Computed values

Calculations on Ag replacing Ti in Si3 Ti5 in No. 193 (energetically preferred site among the inequivalent ones) with r²SCAN yield an Ag site moment, m(Ag) of 0.0 μB, a relaxation volume of 0.9 Å^3, a shortest Ag-Si interatomic distance of 2.57 Å and a shortest Ag-Ti interatomic distance of 3.09 Å.
With r2SCAN+rVV10 on rescaled PBEsol geometries, we obtain for the Ag solute atom at the (111) surface of Ni in No. 225 (Ag adatom at an fcc hollow site on the terrace, unreconstructed vicinal (557) surface, A-type steps, terrace width 12.0 Å, one Ag per 7.3 Å of step length) an Ag site moment, m(Ag) of 0.0 μB.